Q: What does r2SCAN+rVV10 give for Y₃ThAs₄ in Cmmm, No. 65?
A: The bulk modulus of elasticity is 90 GPa, the modulus of rigidity is 59 GPa and the Young's modulus E is 144 GPa.